Simulation summary

| Crystal | Space group | Case | Method | Remark | Result |
|---|---|---|---|---|---|
| α-cristobalite SiO2(101) surface with 4.9 single silanol groups per nm² | - | C atom (in C2H6Al; bonded to 2 H, C and Al) of the adsorbed product of the step O-AlEt2* → O-AlHEt* + CH2=CH2 (earlier: AlEt3 monomer binds at O-H and loses Et as C2H6), coverage 0.61 per nm² | PBEsol ΔSCF on r²SCAN+rVV10 geometries | not checked against measurements; the product may have lower forms | core-level C 1s binding-energy shift (relative to C bonded to 2 H, C and Al in gaseous AlEt3) -0.49 eV |
| Si(100)-(2×1):H with H–Si–Si–H dimers | - | C atom (in C5H12CuNO; bonded to H, O and 2 C) of the adsorbed product of the step Si-H* + Cu(dmap)2 → Si-Cu(dmap)* + Hdmap (dmap = 1-dimethylamino-2-propoxo), coverage 0.85 per nm² | PBEsol ΔSCF on r²SCAN+rVV10 geometries | not checked against measurements; the product may have lower forms | core-level C 1s binding-energy shift (relative to C bonded to 4 H in gaseous CH4) -0.38 eV |
| SiO2 on the polar faces of 4H-SiC | - | added C atom (bonded to 1 C at 1.31 Å and 2 Si at 1.83 to 1.84 Å; 6.8 Å into the 4H-SiC from the interface at the Si face (0001) of 4H-SiC) at interstitial C (charge +1; spin moment 1 μB; 6.8 Å into the 4H-SiC from the interface at the Si face (0001) of 4H-SiC) in a stack | HSE06 ΔSCF | atoms' shifts narrowly missed their lab check; one small model of the interface; the mean of any spin-split line | core-level C 1s binding-energy shift (relative to the mean line inside the 4H-SiC without the defect) 0.99 eV |
| clean (100)-oriented TiN surface | - | C atom (bonded to O and Ru, and to Ti of the surface; one of 2 alike) of intact adsorbed RuCpEt(CO)2, coverage 0.86 per nm² | r²SCAN ΔSCF on r²SCAN+rVV10 geometries | not checked against measurements | core-level C 1s binding-energy shift (relative to C bonded to O and Ru in gaseous RuCpEt(CO)2, after adding the adsorbate-free surface's work function) -4.57 eV; initial-state part of the C 1s shift (relative to C bonded to O and Ru in gaseous RuCpEt(CO)2, after adding the adsorbate-free surface's work function) -1.31 eV; final-state (screening) part of the C 1s shift (relative to C bonded to O and Ru in gaseous RuCpEt(CO)2, after adding the adsorbate-free surface's work function) -3.26 eV |
| bare, distorted (100) surface of cubic TaN | - | C atom (bonded to 2 H, C and S) of intact adsorbed BuSH, coverage 0.65 per nm² | r²SCAN ΔSCF on r²SCAN+rVV10 geometries | not checked against measurements; the thin slab distorts; the surface is metastable, as it has a lower form; the slab is probably too thin, so it may be 0.4 eV off | core-level C 1s binding-energy shift (relative to C bonded to 2 H, C and S in gaseous BuSH, after adding the adsorbate-free surface's work function) -1.75 eV; initial-state part of the C 1s shift (relative to C bonded to 2 H, C and S in gaseous BuSH, after adding the adsorbate-free surface's work function) 0.96 eV; final-state (screening) part of the C 1s shift (relative to C bonded to 2 H, C and S in gaseous BuSH, after adding the adsorbate-free surface's work function) -2.71 eV |
| clean (111)-oriented Cu2O surface | - | C atom (bonded to O and 2 C) of intact adsorbed hexafluoroacetylacetone (enol), coverage 0.81 per nm² | HSE06 ΔSCF on r²SCAN+rVV10 geometries | not checked against measurements; another termination may be more stable; the surface is metastable, as it has a lower form; includes a rearrangement of the slab; at best metastable, as a reacted form is lower; less sure, as electrons probably drifted into a level that the hole pulls down | core-level C 1s binding-energy shift (relative to C bonded to O and 2 C in gaseous Hhfac, 1.31, 1.36 and 1.52 Å from its heavy neighbours) -2.49 eV |
| hydroxyl-covered m-HfO2(-111) with terminal OH at 2.3/nm², bridging OH at 2.3/nm² and H2O at 2.3/nm² | - | C atom (in C4H10AlO; bonded to H, O and 2 C) of the adsorbed product of the step O-H* + AlMe2(OiPr) → O-AlMe(OiPr)* + CH4, coverage 0.76 per nm² | PBEsol ΔSCF on r²SCAN+rVV10 geometries | not checked against measurements; the product may have lower forms | core-level C 1s binding-energy shift (relative to C bonded to H, O and 2 C in gaseous AlMe2(OiPr)) -0.54 eV |
| alpha-Al2O3 | R-3c, rhombohedral | Zr replacing Al adjacent to C replacing O, charge +1, atom: C with 1 O at 1.71 Å, 3 Al at 1.97 to 2.03 Å and 1 Zr at 2.16 Å, part of the defect | HSE06 ΔSCF on r²SCAN geometries | such values missed their lab check | core-level C 1s binding-energy shift (relative to C on Al's site at charge +1) -8.63 eV |
| bare W(110) | - | C atom (bonded to 3 H and C; one of 2 alike) of intact adsorbed SiMe3(NEt2), coverage 0.88 per nm² | PBEsol ΔSCF on r²SCAN+rVV10 geometries | not checked against measurements; the hole is probably overscreened in this small cell; a charge-transfer final state, so the main line may lie higher | core-level C 1s binding-energy shift (relative to C bonded to 3 H and C in gaseous SiMe3(NEt2), after adding the adsorbate-free surface's work function) 0.08 eV |
| bare 4H-SiC(11-20) | - | C atom (bonded to H and 2 C; one of 2 alike) of intact adsorbed pyridine, coverage 0.93 per nm² | r²SCAN ΔSCF on r²SCAN+rVV10 geometries | not checked against measurements | core-level C 1s binding-energy shift (relative to C bonded to H and 2 C in gaseous pyridine, a mean over 2 such atoms) -1.68 eV; initial-state part of the C 1s shift (relative to C bonded to H and 2 C in gaseous pyridine, a mean over 2 such atoms) 0.11 eV; final-state (screening) part of the C 1s shift (relative to C bonded to H and 2 C in gaseous pyridine, a mean over 2 such atoms) -1.79 eV |
| clean Co(0001) surface | - | C atom (bonded to 3 H and C; one of 3 alike) of intact adsorbed tBuCOOH, coverage 1.19 per nm² | PBEsol ΔSCF on r²SCAN+rVV10 geometries | not checked against measurements; the hole is probably overscreened in this small cell; a charge-transfer final state, so the main line may lie higher | core-level C 1s binding-energy shift (relative to C bonded to 3 H and C in gaseous tBuCOOH, a mean over 3 such atoms, after adding the adsorbate-free surface's work function) 0.30 eV |
| β-Si3N4(0001) with 6.0 OH and 6.0 NH per nm² | - | C atom (bonded to 3 H and C; one of 2 alike) of intact adsorbed AlMe2(OiPr), coverage 0.67 per nm² | r²SCAN ΔSCF on r²SCAN+rVV10 geometries | not checked against measurements; the surface is metastable, as it has a lower form | core-level C 1s binding-energy shift (relative to C bonded to 3 H and C in gaseous AlMe2(OiPr)) -0.33 eV; initial-state part of the C 1s shift (relative to C bonded to 3 H and C in gaseous AlMe2(OiPr)) 0.63 eV; final-state (screening) part of the C 1s shift (relative to C bonded to 3 H and C in gaseous AlMe2(OiPr)) -0.96 eV |
| H_fcc/Ru(0001) at θ_H = 1 | - | C atom (in C16H41HfN4, which has no bond to the surface; bonded to 2 H, N and C; C-N 1.46 Å, C-C 1.53 Å; one of 5 alike) of reacted Hf(NEt2)4 (turned into C16H41HfN4 (with H from the slab, with no bond to the surface)), coverage 0.63 per nm² | PBEsol ΔSCF on r²SCAN+rVV10 geometries | not checked against measurements; other products may be lower; the hole is probably overscreened in this small cell; a charge-transfer final state, so the main line may lie higher | core-level C 1s binding-energy shift (relative to C bonded to 2 H, N and C in gaseous Hf(NEt2)4, a mean over 8 such atoms, after adding the adsorbate-free surface's work function) 0.91 eV |
| Ir(111), with a quarter layer of O in fcc hollows (2×2) | - | C atom (bonded to 3 H and C; C-C 1.53 Å) of intact adsorbed tBuNH2, coverage 0.98 per nm² | RPBE ΔSCF on r²SCAN+rVV10 geometries | not checked against measurements; the hole is probably overscreened in this small cell | core-level C 1s binding-energy shift (relative to C bonded to 3 H and C in gaseous tBuNH2, 1.53 Å from its heavy neighbour, after adding the adsorbate-free surface's work function) 0.28 eV |
| fluorinated ZnO(10-10) (wurtzite) with F at 11.9 per nm² | - | C atom (bonded to 2 H, O and C) of intact adsorbed EtOH, coverage 0.75 per nm² | PBEsol ΔSCF on r²SCAN+rVV10 geometries | not checked against measurements; the surface is metastable, as it has a lower form | core-level C 1s binding-energy shift (relative to C bonded to 2 H, O and C in gaseous EtOH) -0.05 eV |
| clean (110)-oriented NiAl surface | - | C atom (bonded to 3 H and N; one of 4 alike) of intact adsorbed SiMe2(NMe2)2, coverage 1.08 per nm² | r²SCAN ΔSCF on r²SCAN+rVV10 geometries | not checked against measurements; the hole is probably overscreened in this small cell | core-level C 1s binding-energy shift (relative to C bonded to 3 H and N in gaseous SiMe2(NMe2)2, after adding the adsorbate-free surface's work function) -0.07 eV |